First-principles data

| compound | symmetry | theory | zero-frequency dielectric constant ε(0) given to AMSET | effective polar optical phonon energy [meV] |
|---|---|---|---|---|
| AgCdCuSiTe<sub>4</sub> | #82 | phonons at Γ and the response to a field (r²SCAN) | 12.6 | 18 |